DFT results

GW (G0W0@PBE) gives Zn₄STe₂Se in Pm a strong-absorption edge at α = 10 × 10⁴ cm⁻¹ of 3.461 eV, a reflectivity at 589 nm of 23.94 %, a RI at 589 nm of 2.914, an optical constant k at λ = 589 nm of 0.080, a RI at 193 nm of 2.289 and an optical constant k at λ = 193 nm of 2.762.
r²SCAN gives Zr4SeS3 in C2 a strong-absorption edge at α = 10 × 10⁴ cm⁻¹ of 0.779 eV, a reflectivity at 589 nm of 46.70 %, a RI at 589 nm of 3.315, an optical constant k at λ = 589 nm of 2.502, a RI at 193 nm of 2.496 and an optical constant k at λ = 193 nm of 1.776.
PBEsol gives SnGe₅Se₃Te₂S in Cm a strong-absorption edge at α = 10 × 10⁴ cm⁻¹ of 0.862 eV, a reflectivity at 589 nm of 69.16 %, a RI at 589 nm of 4.711, an optical constant k at λ = 589 nm of 5.338, a RI at 193 nm of 1.196 and an optical constant k at λ = 193 nm of 2.174.
LC-ωPBE gives AgSbSe in Pnma a strong-absorption edge at α = 10 × 10⁴ cm⁻¹ of 5.400 eV, a reflectivity at 589 nm of 16.99 %, a RI at 589 nm of 2.402, an optical constant k at λ = 589 nm of 0.000, a RI at 193 nm of 3.209 and an optical constant k at λ = 193 nm of 0.921.
TM gives CaH₂ in Fm3̄m a strong-absorption edge at α = 10 × 10⁴ cm⁻¹ of 3.454 eV, a reflectivity at 589 nm of 12.86 %, a RI at 589 nm of 2.118, an optical constant k at λ = 589 nm of 0.000, a RI at 193 nm of 1.673 and an optical constant k at λ = 193 nm of 0.731.
r²SCAN gives Ba2SnSiS6 in C2 a strong-absorption edge at α = 10 × 10⁴ cm⁻¹ of 3.361 eV, a reflectivity at 589 nm of 17.57 %, a RI at 589 nm of 2.443, an optical constant k at λ = 589 nm of 0.000, a RI at 193 nm of 2.487 and an optical constant k at λ = 193 nm of 1.542.
r²SCAN predicts that CdAl₄P₄S in Cm has a strong-absorption edge at α = 10 × 10⁴ cm⁻¹ of 3.654 eV, a reflectivity at 589 nm of 23.75 %, a RI at 589 nm of 2.901, an optical constant k at λ = 589 nm of 0.000, a RI at 193 nm of 1.778 and an optical constant k at λ = 193 nm of 2.694.
r²SCAN gives K4Li3AgTi2S8 in P1 a strong-absorption edge at α = 10 × 10⁴ cm⁻¹ of 2.646 eV, a reflectivity at 589 nm of 18.35 %, a RI at 589 nm of 2.461, an optical constant k at λ = 589 nm of 0.277, a RI at 193 nm of 1.834 and an optical constant k at λ = 193 nm of 1.206.